Simulation summary

With r²SCAN, we obtain for an extra F atom in amorphous Ti42Si8N50 (in one cell, at the highest saddle of the easiest endless path, with nearby atoms Ti 2.01, Ti 2.03, Ti 2.07, N 2.30, Ti 2.49 Å away, without zero-point energy) (remark: not checked against measurements; for H in metallic glasses such barriers are mostly above the measured ones; a learned potential made the glass) an E_a for permeation from F2(g) per atom of -2.19 eV.
With RPBE on rescaled r²SCAN geometries, we obtain for an excess carbon atom in a-Ta4N5 (in one cell, at the highest saddle of the easiest endless path, with nearby atoms N 1.45, Ta 2.09, Ta 2.22, Ta 2.25, Ta 2.33 Å away, without zero-point energy) (remark: not checked against measurements; for H in metallic glasses such barriers are mostly above the measured ones; a learned potential made the glass) an activation energy of permeation (per atom, from diamond) of 3.51 eV and a diffusion activation energy of 3.66 eV.
Calculations on an excess hydrogen atom in a-Ru50Ta50 (averaged over structural models, ZPE neglected) with r²SCAN (remark: this method missed its lab check on diffusion barriers; for H in metallic glasses such barriers are mostly above the measured ones; a learned potential made the glass) yield an E_a for permeation from H2(g) per atom of 0.22 eV and a diffusion activation energy of 0.55 eV.
Calculations on an excess fluorine atom in a-TaN (averaged over structural models, ZPE neglected) with r²SCAN (remark: not checked against measurements; an unconverged hop may be higher; leaves out a cell with no converged saddle; for H in metallic glasses such barriers are mostly above the measured ones; a learned potential made the glass) yield an E_a for permeation from F2(g) per atom of -1.04 eV and a diffusion activation energy of 2.90 eV.